Computed values

crystal, case, theory, remark, d_C-H [Å], bonded C–C distance [Å], d_C-Al [Å], z coordinate relative to the highest non-hydrogen atom of the slab without adsorbate [Å]
"AlN(10-10), with one NH2 on each top Al and one H on each top N", "C atom (in C4H10Al; bonded to 2 H, C and Al; one of 2 alike) of the adsorbed product of the step N-H* + AlEt3 → N-AlEt2* + C2H6, coverage 1.08 per nm²", r2SCAN+rVV10, the product may have lower forms, 1.10, 1.54, 2.01, 1.4